First-principles data

At the SevenNet-l3i5+D3(BJ) (machine-learned potential) level, orthorhombic Ca8BiAs3O2 in Amm2 shows a G_Hill of 28.35 GPa, a polycrystalline Young's modulus (Hill) of 72.71 GPa, a frequency of the highest optical mode at Γ in the computed cell of 436.7 cm-1, a mixing enthalpy with respect to I4/mmm Ca4Bi2O and I4/mmm Ca4As2O of 17.97 meV/atom, a Poisson's ratio (Voigt–Reuss–Hill average) of 0.282 and a longitudinal sound speed in the polycrystalline material of 4.826 km s⁻¹. According to MACE-MPA-0 (machine-learned potential), tetragonal Mn5ZnGa2 in I4/mmm has a G_Hill of 56.97 GPa, a polycrystalline Young's modulus (Hill) of 146.9 GPa, a C11 of 170.2 GPa, a C12 of 74.84 GPa, a C13 of 105.2 GPa and a C33 of 135.0 GPa. At the PET-MAD-S 1.6 (machine-learned potential) level, orthorhombic Ta2MoN3 in Pmc2_1 shows a G_Hill of 146.1 GPa, a polycrystalline Young's modulus (Hill) of 372.8 GPa, a Poisson's ratio (Voigt–Reuss–Hill average) of 0.276, a longitudinal sound speed in the polycrystalline material of 6.178 km s⁻¹, a speed of sound (shear waves, polycrystal) of 3.438 km s⁻¹ and a θ_D from elastic constants of 509.6 K. At the DFT-PBEsol level, CsLiSnCl6 in P312 shows a G_Hill of 5.84 GPa, a polycrystalline Young's modulus (Hill) of 15.35 GPa, a C11 of 23.44 GPa, a C12 of 9.67 GPa and a C13 of 9.39 GPa. According to PET-OMat-S (machine-learned potential), NaIBr3 in P-1 has a G_Hill of 3.25 GPa, a polycrystalline Young's modulus (Hill) of 8.61 GPa, a Poisson's ratio (Voigt–Reuss–Hill average) of 0.323, a longitudinal sound speed in the polycrystalline material of 1.910 km s⁻¹, a speed of sound (shear waves, polycrystal) of 0.977 km s⁻¹ and a θ_D from elastic constants of 96.96 K. According to PET-OMat-S (machine-learned potential), tetragonal Fe3CoPtNi in P4mm has a G_Hill of 67.72 GPa, a polycrystalline Young's modulus (Hill) of 181.1 GPa, a C11 of 263.3 GPa, a C12 of 108.0 GPa, a C13 of 173.1 GPa and a C33 of 244.4 GPa. According to MACE-MPA-0 (machine-learned potential), orthorhombic Ce2CoIr3B4C2 in C222 has a G_Hill of 71.58 GPa, a polycrystalline Young's modulus (Hill) of 191.7 GPa, a frequency of the highest optical mode at Γ in the computed cell of 1102 cm-1, a mixing enthalpy with respect to I4/mmm CeIr2B2C and I4/mmm CeCo2B2C of -4.555 meV/atom, a Poisson's ratio (Voigt–Reuss–Hill average) of 0.339 and a longitudinal sound speed in the polycrystalline material of 5.157 km s⁻¹. According to PET-OMat-S (machine-learned potential), tetragonal MnRu2Al5 in I4/mmm has a G_Hill of 76.75 GPa, a polycrystalline Young's modulus (Hill) of 197.2 GPa, a frequency of the highest optical mode at Γ in the computed cell of 416.7 cm-1, a mixing enthalpy with respect to P4/mmm Mn3Al5 and P4/mmm Ru3Al5 of 16.46 meV/atom, a Poisson's ratio (Voigt–Reuss–Hill average) of 0.284 and a longitudinal sound speed in the polycrystalline material of 6.577 km s⁻¹. At the DFT (r2SCAN) level, tetragonal MoO3 in P4/nmm shows a G_Hill of 75.70 GPa, a polycrystalline Young's modulus (Hill) of 185.8 GPa, a C11 of 299.3 GPa, a C12 of 151.5 GPa, a C13 of 60.54 GPa and a C44 of 44.49 GPa. At the PET-OMAD-S+D3(BJ) (machine-learned potential) level, Cd4MgHgZn2Te8 in Imm2 shows a G_Hill of 14.49 GPa, a polycrystalline Young's modulus (Hill) of 39.27 GPa, a frequency of the highest optical mode at Γ in the computed cell of 274.7 cm-1, a mixing enthalpy with respect to Amm2 Cd2HgZnTe4 and Amm2 Cd2MgZnTe4 of 0.672 meV/atom, a Poisson's ratio (Voigt–Reuss–Hill average) of 0.355 and a longitudinal sound speed in the polycrystalline material of 3.266 km s⁻¹. At the PET-OMAD-S (machine-learned potential) level, cubic Hf2Ir in Fd-3m shows a G_Hill of 47.03 GPa, a polycrystalline Young's modulus (Hill) of 128.1 GPa, a C11 of 225.4 GPa, a C12 of 118.3 GPa, a C44 of 43.12 GPa and a Poisson's ratio (Voigt–Reuss–Hill average) of 0.361. According to PET-OMat-S (machine-learned potential), tetragonal Ca9In4 in I4/m has a G_Hill of 9.74 GPa, a polycrystalline Young's modulus (Hill) of 25.96 GPa, a C11 of 35.70 GPa, a C12 of 21.44 GPa, a C13 of 17.66 GPa and a C33 of 49.32 GPa.